BaGaF6 in R-3m, #166 / DFT (r2SCAN) / CIE 1976 lightness 13 / a* (CIELAB colour) 1 / b* value -7 / C* value in CIELAB color space 7
Ba2CuAu6In in C2/m, #12 / DFT (r2SCAN) / CIE 1976 lightness 81 / a* (CIELAB colour) 0.00 / b* value 9 / C* value in CIELAB color space 9
NbGaAl2 in I-4m2, #119 / DFT (r2SCAN) / CIE 1976 lightness 77 / a* (CIELAB colour) 3 / b* value -2 / C* value in CIELAB color space 3
CeIrSi2 in Cmcm, #63 / DFT (r2SCAN) / CIE 1976 lightness 78 / a* (CIELAB colour) 0.00 / b* value 11 / C* value in CIELAB color space 11
Y2AuSe in Cmcm, #63 / DFT (r2SCAN) / CIE 1976 lightness 73 / a* (CIELAB colour) -2 / b* value 25 / C* value in CIELAB color space 25
V6WGe in Amm2 / DFT (r2SCAN) / CIE 1976 lightness 78 / a* (CIELAB colour) 3 / b* value 0.00 / C* value in CIELAB color space 3
AgPbBr4 in P21/c, #14 / r2SCAN+rVV10 / CIE 1976 lightness 36 / a* (CIELAB colour) 4 / b* value -3 / C* value in CIELAB color space 5
ScNbZn6 in P4/mmm, #123 / DFT (r2SCAN) / CIE 1976 lightness 74 / a* (CIELAB colour) 8 / b* value 6 / C* value in CIELAB color space 10
LaPtBN in P4/nmm, #129 / DFT (r2SCAN) / CIE 1976 lightness 58 / a* (CIELAB colour) 4 / b* value -5 / C* value in CIELAB color space 7
YNiIn in P-62m, #189 / DFT (r2SCAN) / CIE 1976 lightness 78 / a* (CIELAB colour) -4 / b* value 3 / C* value in CIELAB color space 5
Sc2PdSi3 in Fmmm / DFT (r2SCAN) / CIE 1976 lightness 77 / a* (CIELAB colour) -2 / b* value 4 / C* value in CIELAB color space 4
YPtBi in F-43m / r2SCAN+rVV10 / CIE 1976 lightness 76 / a* (CIELAB colour) 0.00 / b* value -3 / C* value in CIELAB color space 3
Ca4ZrPd5 in P4/mmm, #123 / DFT (r2SCAN) / CIE 1976 lightness 83 / a* (CIELAB colour) 0.00 / b* value 16 / C* value in CIELAB color space 16
LaMg4Zn8 in I4/mmm, #139 / DFT (r2SCAN) / CIE 1976 lightness 90 / a* (CIELAB colour) -1 / b* value 1 / C* value in CIELAB color space 2
V6RuGa in Pm-3, #200 / DFT (r2SCAN) / CIE 1976 lightness 83 / a* (CIELAB colour) 0.00 / b* value 3 / C* value in CIELAB color space 3
LaYNi2P2 in P-3m1 / DFT (r2SCAN) / CIE 1976 lightness 68 / a* (CIELAB colour) -2 / b* value 1 / C* value in CIELAB color space 2
Co5SiB2 in I4/mcm, #140 / DFT (r2SCAN) / CIE 1976 lightness 78 / a* (CIELAB colour) 0.00 / b* value 3 / C* value in CIELAB color space 3
SrAgZn2Ge in Imm2, #44 / DFT (r2SCAN) / CIE 1976 lightness 77 / a* (CIELAB colour) 2 / b* value -1 / C* value in CIELAB color space 2
Zr2Ti in Pnma, #62 / DFT (r2SCAN) / CIE 1976 lightness 83 / a* (CIELAB colour) -1 / b* value 4 / C* value in CIELAB color space 5
CaScAgAu in P4mm, #99 / DFT (r2SCAN) / CIE 1976 lightness 76 / a* (CIELAB colour) 5 / b* value 13 / C* value in CIELAB color space 14
BaOs2P2 in I4/mmm, #139 / DFT (r2SCAN) / CIE 1976 lightness 68 / a* (CIELAB colour) 8 / b* value 2 / C* value in CIELAB color space 8
CaLaPd4Al2 in P-6m2, #187 / DFT (r2SCAN) / CIE 1976 lightness 76 / a* (CIELAB colour) 10 / b* value 11 / C* value in CIELAB color space 15
SrZn2InAl in I4mm, #107 / DFT (r2SCAN) / CIE 1976 lightness 80 / a* (CIELAB colour) -1 / b* value 3 / C* value in CIELAB color space 4
Mn2TaGa in Fm-3m, #225 / DFT (r2SCAN) / CIE 1976 lightness 74 / a* (CIELAB colour) 5 / b* value -3 / C* value in CIELAB color space 6